Within DFT-HSE06, V4OF11 [P1, no. 1] is found to have a calculated electronic band gap of 2.92 eV. Within r2SCAN+rVV10, Tl2Sr(SeO3)2 [C2/m, no. 12] is found to have a calculated electronic band gap of 2.67 eV. Within DFT-HSE06, Ag2SiF7 [C2/c, no. 15] is found to have a calculated electronic band gap of 1.34 eV. ordered K0.25Na0.75F [Cmmm, no. 65] was studied in DFT-HSE06, where its calculated electronic band gap equals 8.22 eV. Within DFT-r2SCAN, AgCuZrS3 [Pnma, no. 62] is found to have a calculated electronic band gap of 0.74 eV. Within r2SCAN+rVV10, ordered Sr0.25Ca0.75Se [Cmmm, no. 65] is found to have a calculated electronic band gap of 2.47 eV. CaVF6 [P-1, no. 2] was studied in DFT-HSE06, where its calculated electronic band gap equals 3.33 eV. Within DFT-HSE06, NbSbO4 [P-1] is found to have a calculated electronic band gap of 3.47 eV. When NbSbO4 (Pna21) is measured, the band gap is 3.1 eV (powder). Within DFT-r2SCAN, Mn3Al5 [Cmmm] is found to have a calculated electronic band gap of 0.00 eV. Within DFT-HSE06, Na2MnPuSe4 [P2/m, no. 10] is found to have a calculated electronic band gap of 0.35 eV. Y5ScCu4 [P4/mmm, no. 123] was studied in DFT-r2SCAN, where its calculated electronic band gap equals 0.00 eV. Cs2K3NpO6 [C2/m, no. 12] was studied in DFT-HSE06, where its calculated electronic band gap equals 3.29 eV. Mg3Ir4Ge4 [Immm, no. 71] was studied in DFT-r2SCAN, where its calculated electronic band gap equals 0.00 eV. Within DFT-HSE06, ordered AgTe1.5S0.5 [Cc, no. 9] is found to have a calculated electronic band gap of 0.40 eV. Within DFT-HSE06, Ta4Co5As5 [I-4, no. 82] is found to have a calculated electronic band gap of 1.87 eV. Within r2SCAN+rVV10, RbLi2Br3 [Immm] is found to have a calculated electronic band gap of 4.95 eV.